With DFT (r2SCAN), we obtain for Al<sub>2</sub>ZnSe<sub>2</sub>S<sub>2</sub> (space group #5) a root-mean-square displacement of Zn along one axis at 0 K of 0.049 angstrom, a root-mean-square displacement of Al along one axis at 0 K of 0.052 angstrom, a root-mean-square displacement of Se along one axis at 0 K of 0.043 angstrom and a root-mean-square displacement of S along one axis at 0 K of 0.052 angstrom.
With r2SCAN+rVV10, we obtain for YAsS3 (space group Ama2) a root-mean-square displacement of Y along one axis at 0 K of 0.042 angstrom, a root-mean-square displacement of As along one axis at 0 K of 0.048 angstrom and a root-mean-square displacement of S along one axis at 0 K of 0.061 angstrom.